Simulation summary

Compound, System, Theory, Length of the new Ta-O bond in the product [Å]
α-cristobalite SiO2(101) at a hydroxyl coverage of 4.9 nm⁻² (one OH per silanol Si), "reaction O-TaCl2(OH)2* + H2O → O-TaCl(OH)3* + HCl (co-reactant's ligand exchange; following O-H* + TaCl5 → O-TaCl4* + HCl and then O-TaCl4* + H2O → O-TaCl3(OH)* + HCl and then O-TaCl3(OH)* + H2O → O-TaCl2(OH)2* + HCl; the grafted Ta is bonded to one O and one OH of the surface), cell area 1.63 nm²", r²SCAN+rVV10, 1.91